Simulation summary

r2SCAN meta-GGA run on titanium diboride (TiB2) [P6/mmm], AlB2-type, uniaxial tension along [10-10], other stress components relaxed finished: transverse strain perpendicular to the loading direction and to [-12-10] at 15% tensile strain = -3.0 %, transverse strain perpendicular to the loading direction and to [-12-10] at 16.2% tensile strain = -3.3 %, transverse strain perpendicular to the loading direction and to [-12-10] at 17.5% tensile strain = -3.7 %
r2SCAN meta-GGA run on Ni at the Σ27 (115)[1-10] symmetric tilt grain boundary in fcc Cu, substituting on the most compressed Cu site, one solute atom per 1.00 nm² (remark: this method missed its lab check) finished: E_seg vs. substitutional solute in bulk Cu (E_seg < 0: segregation favored) = -0.03 eV